Calculated properties

compound	space group	theory	result
C14H14CdCl2N2O	P-1	r2SCAN+rVV10	average QTAIM atomic volume of N 13.8 Å3; average QTAIM atomic volume of H 6.4 Å3; average QTAIM atomic volume of Cd 19.3 Å3; average QTAIM atomic volume of C 10.1 Å3; average QTAIM atomic volume of O 15.0 Å3; average QTAIM atomic volume of Cl 33.8 Å3
Ba2CuTeS5	Cmc21	r2SCAN+rVV10	average QTAIM atomic volume of Ba 25.3 Å3; average QTAIM atomic volume of Cu 14.9 Å3; average QTAIM atomic volume of Te 21.3 Å3; average QTAIM atomic volume of S 28.0 Å3
Sc7IrBr12	R-3	r2SCAN+rVV10	average QTAIM atomic volume of Sc 11.4 Å3; average QTAIM atomic volume of Ir 34.6 Å3; average QTAIM atomic volume of Br 35.1 Å3
Ag6AuSn	P-6m2	r2SCAN	average QTAIM atomic volume of Ag 17.3 Å3; average QTAIM atomic volume of Au 20.6 Å3; average QTAIM atomic volume of Sn 19.9 Å3
SrPdO3	P63mc	r2SCAN	average QTAIM atomic volume of Sr 17.8 Å3; average QTAIM atomic volume of Pd 11.0 Å3; average QTAIM atomic volume of O 13.6 Å3
HgFeCl2	C2/m	r2SCAN+U+rVV10	average QTAIM atomic volume of Hg 36.0 Å3; average QTAIM atomic volume of Fe 10.6 Å3; average QTAIM atomic volume of Cl 25.8 Å3
Zr8C4O3	C2/m	r2SCAN	average QTAIM atomic volume of Zr 13.6 Å3; average QTAIM atomic volume of C 14.5 Å3; average QTAIM atomic volume of O 11.5 Å3
DyRhGe2	Immm	r2SCAN	average QTAIM atomic volume of Dy 16.6 Å3; average QTAIM atomic volume of Rh 19.9 Å3; average QTAIM atomic volume of Ge 19.1 Å3
Ag3Au4Sn	I4/mmm	r2SCAN	average QTAIM atomic volume of Ag 16.1 Å3; average QTAIM atomic volume of Au 19.9 Å3; average QTAIM atomic volume of Sn 17.5 Å3
Cs2S2O3	P21/c	r2SCAN	average QTAIM atomic volume of Cs 37.3 Å3; average QTAIM atomic volume of S 19.3 Å3; average QTAIM atomic volume of O 18.4 Å3
BaW2P2	I4/mmm	r2SCAN	average QTAIM atomic volume of Ba 25.4 Å3; average QTAIM atomic volume of W 16.9 Å3; average QTAIM atomic volume of P 22.8 Å3
RhAuSb4	P21/c	r2SCAN	average QTAIM atomic volume of Rh 19.6 Å3; average QTAIM atomic volume of Au 23.8 Å3; average QTAIM atomic volume of Sb 24.3 Å3